First-principles data

We ran r²SCAN+rVV10 on a surface Hf atom (bonded to 3 O and 3 F, and to O of the adsorbate; 2.7 Å below the adsorbate-free surface's top heavy atom) beside intact adsorbed iPrOH on amorphous HfO₂ surface at a coverage of 6.7 F atoms per nm² (coverage 0.84 per nm²) (remark: one small patch, and a learned potential made the glass; the surface is metastable, as it has a lower form; a bond of the surface opens) and found that its d_min(Hf–O) is 1.97 Å, its longest Hf–O bond length is 2.04 Å, its d_min(Hf–F) is 2.22 Å, its longest Hf–F bond length is 2.23 Å and its interatomic distance of the Hf-O bond (substrate to adsorbate) is 2.19 Å.
We ran HSE06 on r²SCAN+rVV10 geometries on an SnS-type monolayer of SnSiSeTe (Si and Te above, Sn and Se below) (in a form with no polar shift, on the polar form's lattice) (remark: not checked against measurements) and found that its energy measured from that of the polar phase is 170.77 meV per 4-atom cell.